Computed values

sodium thallium chloride (Na₆TlCl₈) (Fm-3m, No. 225) was studied in DFT-HSE06, where its calculated band gap Eg equals 0.70 eV.
Within DFT-r2SCAN, CaNaO₆TaTi (Pc, No. 7) is found to have a hole effective mass at 8 degrees from the crystallographic a direction of 4.7 m_0, a hole effective mass at 8° from the c* axis of 5.4 m_0 and a hole effective mass along b of 5.6 m_0.
MgPd2Ga5 (Immm) was studied in DFT-r2SCAN, where its calculated band gap Eg equals 0.00 eV.
Within DFT-r2SCAN, the Ir-Pd-Al compound IrPdAl₄ (C2/m, No. 12) is found to have an avg. Im ε_inter for λ from 800 to 2500 nm of 17.
C₂₄H₂₈Nd₂O₂₆ (P-1, No. 2) was studied in DFT-HSE06 (remark: 4f levels left out), where its calculated smallest direct gap equals 2.91 eV.
CaTi8S16 (P-3m1) was studied in r²SCAN+rVV10, where its Ti 3d PDOS per atom integrated over occupied states equals 2.7, its S 3p PDOS per atom integrated over occupied states equals 4.6 and its centroid of the occupied S 3p PDOS (EF = 0) equals -3.57 eV.
C13H7Cl3O3 (P-1) was studied in r²SCAN+rVV10, where its elastic stiffness C45 equals -1.5 GPa, its elastic stiffness C46 equals -1.5 GPa and its elastic stiffness C56 equals -0.9 GPa.
LaNaO₈S₂ (P-1, No. 2) was studied in r²SCAN shifted to the HSE06 gap, where its threshold energy for direct absorption of 1 per micrometer equals 7.56 eV, its calculated E_onset − Eg equals 0.05 eV, its threshold energy for direct absorption of 10 per micrometer equals 7.86 eV, its α_direct at λ = 589 nm equals 0.00 per μm and its ideal solar cell efficiency for a 0.5 μm thick absorber with direct absorption only equals 0.0 %.